Calculated properties

Sr₂TaTiO₆ (space group Fm3̄m)
functional: GGA-PBEsol
remark: doubtful: the cell and its end members may not have kept one structure
alloy formation enthalpy from the Pm3̄m parent compounds SrTiO₃ and SrTaO₃: -48.52 meV/atom